Computed values

At the PBEsol + a Boltzmann size-effect model level, ZrSi2 (Cmcm) (averaged over orientations, single crystal with fully diffuse surfaces) (remark: not checked against measurements; its bulk resistivity comes from a calculation that missed its lab check) shows a resistivity of a 5 nm wide square wire at 295 K of 75.4 μΩ-cm, a resistivity of a 10 nm wide square wire at 295 K of 47.0 μΩ-cm, a resistivity of a 20 nm wide square wire at 295 K of 32.5 μΩ-cm and a resistivity of a 50 nm wide square wire at 295 K of 23.8 μΩ-cm.

At the r2SCAN + a Boltzmann size-effect model level, YMgCu4 (F-43m) ((001) top surface, current along [110], single crystal with fully diffuse surfaces) (remark: not checked against measurements; its bulk resistivity comes from a calculation that missed its lab check) shows a resistivity of a 5 nm wide square wire at 295 K of 37.3 μΩ-cm, a resistivity of a 10 nm wide square wire at 295 K of 25.1 μΩ-cm and a resistivity of a 20 nm wide square wire at 295 K of 19.1 μΩ-cm.

According to r2SCAN + a Boltzmann size-effect model, ZrNi2Si2 (I4/mmm) ((101) top surface, current along [010], single crystal with fully diffuse surfaces) (remark: not checked against measurements; its bulk resistivity comes from a calculation that missed its lab check) has a resistivity of a 5 nm wide square wire at 295 K of 45.0 μΩ-cm, a resistivity of a 10 nm wide square wire at 295 K of 30.0 μΩ-cm and a resistivity of a 20 nm wide square wire at 295 K of 22.5 μΩ-cm.

According to r2SCAN + a Boltzmann size-effect model, B20 PdAl ((110) top surface, current in that plane and perpendicular to [001], single crystal with fully diffuse surfaces) (remark: not checked against measurements; its bulk resistivity comes from a calculation that missed its lab check; leaves out conduction by topological surface states) has a resistivity of a 5 nm wide square wire at 295 K of 51.5 μΩ-cm, a resistivity of a 10 nm wide square wire at 295 K of 32.2 μΩ-cm and a resistivity of a 20 nm wide square wire at 295 K of 22.2 μΩ-cm.

At the PBEsol + a Boltzmann size-effect model level, LuPdAl (P-62m) ((11-20) top surface, current in that plane and perpendicular to [0001], single crystal with fully diffuse surfaces) (remark: not checked against measurements; its bulk resistivity comes from a calculation that missed its lab check; the lattice has imaginary phonons at 295 K in one or more functionals) shows a resistivity of a 5 nm wide square wire at 295 K of 71.7 μΩ-cm, a resistivity of a 10 nm wide square wire at 295 K of 54.8 μΩ-cm and a resistivity of a 20 nm wide square wire at 295 K of 46.4 μΩ-cm.

According to r2SCAN + a Boltzmann size-effect model, β-ZrSi (Cmcm) ((001) top surface, current in that plane and perpendicular to [100], single crystal with fully diffuse surfaces) (remark: not checked against measurements; its bulk resistivity comes from a calculation that missed its lab check) has a resistivity of a 5 nm wide square wire at 295 K of 46.3 μΩ-cm, a resistivity of a 10 nm wide square wire at 295 K of 30.7 μΩ-cm and a resistivity of a 20 nm wide square wire at 295 K of 22.5 μΩ-cm.

According to r2SCAN + a Boltzmann size-effect model, V3B2 (P4/mbm) ((110) top surface, current along [001], single crystal with fully diffuse surfaces) (remark: not checked against measurements; its bulk resistivity comes from a calculation that missed its lab check) has a resistivity of a 5 nm wide square wire at 295 K of 27.0 μΩ-cm, a resistivity of a 10 nm wide square wire at 295 K of 17.1 μΩ-cm and a resistivity of a 20 nm wide square wire at 295 K of 11.9 μΩ-cm.

At the r2SCAN + a Boltzmann size-effect model level, ZrGa2-type Al2Ti ((001) top surface, current in that plane and perpendicular to [100], single crystal with fully diffuse surfaces, with the a axis shorter than b) (remark: not checked against measurements; its bulk resistivity comes from a calculation that missed its lab check) shows a resistivity of a 5 nm wide square wire at 295 K of 68.2 μΩ-cm, a resistivity of a 10 nm wide square wire at 295 K of 41.7 μΩ-cm and a resistivity of a 20 nm wide square wire at 295 K of 28.5 μΩ-cm.

According to r2SCAN + a Boltzmann size-effect model, δ-Ni2Al3 ((10-10) top surface, current along [-12-10], single crystal with fully diffuse surfaces) (remark: not checked against measurements; its bulk resistivity comes from a calculation that missed its lab check) has a resistivity of a 5 nm wide square wire at 295 K of 26.2 μΩ-cm, a resistivity of a 10 nm wide square wire at 295 K of 15.5 μΩ-cm and a resistivity of a 20 nm wide square wire at 295 K of 9.95 μΩ-cm.

According to r2SCAN + a Boltzmann size-effect model, ScNi2In (Fm-3m) (averaged over orientations, single crystal with fully diffuse surfaces) (remark: not checked against measurements; its bulk resistivity comes from a calculation that missed its lab check) has a resistivity of a 5 nm wide square wire at 295 K of 34.0 μΩ-cm, a resistivity of a 10 nm wide square wire at 295 K of 24.0 μΩ-cm, a resistivity of a 20 nm wide square wire at 295 K of 19.1 μΩ-cm and a resistivity of a 50 nm wide square wire at 295 K of 16.4 μΩ-cm.

According to r2SCAN + a Boltzmann size-effect model, FeB-type TiB (averaged over orientations, single crystal with fully diffuse surfaces) (remark: not checked against measurements; its bulk resistivity comes from a calculation that missed its lab check) has a resistivity of a 5 nm wide square wire at 295 K of 46.3 μΩ-cm, a resistivity of a 10 nm wide square wire at 295 K of 32.3 μΩ-cm, a resistivity of a 20 nm wide square wire at 295 K of 25.3 μΩ-cm and a resistivity of a 50 nm wide square wire at 295 K of 21.4 μΩ-cm.

According to r2SCAN + SOC + a Boltzmann size-effect model, CaCu4In (F-43m) (averaged over orientations, single crystal with fully diffuse surfaces) (remark: not checked against measurements; its bulk resistivity comes from a calculation that missed its lab check) has a resistivity of a 5 nm wide square wire at 295 K of 39.3 μΩ-cm, a resistivity of a 10 nm wide square wire at 295 K of 26.7 μΩ-cm, a resistivity of a 20 nm wide square wire at 295 K of 20.4 μΩ-cm and a resistivity of a 50 nm wide square wire at 295 K of 16.7 μΩ-cm.